First-principles data

DFT-PBEsol gives AgGaSe2 in P42/m a bulk modulus B of 8 GPa. When AgGaSe2 (chalcopyrite, I-42d) is measured, the bulk modulus is 54.8 GPa. DFT-PBEsol predicts that Ba3Sr2CaF6 in No. 12 has a bulk modulus B of 38 GPa. DFT-PBEsol predicts that TaMoZn4 in No. 216 has a bulk modulus B of 181 GPa. DFT-PBEsol gives SrYGa4 in I-4m2 a bulk modulus B of 64 GPa. DFT (LDA) predicts that Ba2AuP in No. 225 has a bulk modulus B of 49 GPa. PET-OMat-S (machine-learned potential) predicts that GaAl2BSb4 in R3m has a bulk modulus B of 54 GPa. DFT-HSE06 gives Ta2Ti3Mn in R-3m a bulk modulus B of 171 GPa. DFT-PBEsol gives Y2Pt3PdAl2 in No. 156 a bulk modulus B of 135 GPa. PET-OMat-S (machine-learned potential) gives ordered Sc2TiMg0.5Zn0.5N in No. 139 a bulk modulus B of 107 GPa. HSEsol predicts that Lu2N in No. 166 has a bulk modulus B of 103 GPa. PET-OMat-S (machine-learned potential) gives ZrIr2Ni in No. 123 a bulk modulus B of 238 GPa. DFT-PBEsol gives Zn4TeSe3 in Pm-3m a bulk modulus B of 77 GPa. DFT-PBEsol gives RuCo2Ag in No. 156 a bulk modulus B of 208 GPa. DFT-PBEsol predicts that Zr6CuAg in No. 200 has a bulk modulus B of 110 GPa. PET-OMat-S (machine-learned potential) gives ordered In0.4Ga0.6N in No. 44 a bulk modulus B of 142 GPa. DFT-PBEsol predicts that RuNiSn4 in R-3m has a bulk modulus B of 107 GPa. DFT-PBEsol gives LiZnP in No. 186 a bulk modulus B of 73 GPa. DFT-PBEsol predicts that Sr2ZnNi3Si4N2 in No. 21 has a bulk modulus B of 123 GPa. PET-OMAD-S (machine-learned potential) gives ordered KLiSe0.5S0.5 in No. 74 a bulk modulus B of 26 GPa. DFT-r2SCAN predicts that CdIn2GeSb4 in I-42m has a bulk modulus B of 45 GPa. DFT-HSE06 predicts that WPd2 in Immm has a bulk modulus B of 268 GPa. MACE-MPA-0 (machine-learned potential) predicts that ScCoNi2B2 in No. 66 has a bulk modulus B of 206 GPa. PET-MAD-S 1.6 (machine-learned potential) gives ordered LiIn0.5Al0.5Se0.5S1.5 in No. 8 a bulk modulus B of 45 GPa. PET-OMat-S (machine-learned potential) gives K2Na2ZrS3Se in No. 8 a bulk modulus B of 16 GPa. DFT-PBEsol gives TbMn2B2 in No. 139 (remark: not the ground state) a bulk modulus B of 152 GPa. DFT-PBEsol gives PtAu3 in No. 123 a bulk modulus B of 199 GPa. SevenNet-0 (machine-learned potential) gives Sr2BiTaO6 in R-3 a bulk modulus B of 128 GPa. MACE-MPA-0 (machine-learned potential) gives Na2LaYSe4 in No. 10 a bulk modulus B of 33 GPa. DFT-PBEsol predicts that LiSc3Pd4 in No. 229 has a bulk modulus B of 111 GPa. DFT-r2SCAN gives NbAgCoNi3 in No. 160 a bulk modulus B of 221 GPa. DFT-HSE06 gives Ir3Zn in No. 47 a bulk modulus B of 298 GPa. rVV10 gives ordered AlSiTe0.75S0.25 in No. 6 a bulk modulus B of 34 GPa.